Simulation summary

hydrogen interstitial in melt-quenched amorphous InGaZnO4 (270 K/ps), simulation cell of 168 atoms, sample ID 6, Fermi level at the conduction band bottom, energies vs. ½H2
functional: HISS
remark: a learned potential made the glass; not checked against measurements; includes a lasting rearrangement of the glass
ΔE_f of OH adjacent to two trapped electrons at its lowest-energy site (q = -1): -0.81 eV

gaseous CrI, name: chromium monoiodide
functional: r2SCAN-D4//ωB97X-D3(BJ)
remark: not checked against measurements; includes a large, rough spin-orbit shift
ionization energy without geometry relaxation: 7.89 eV
AIE: 7.89 eV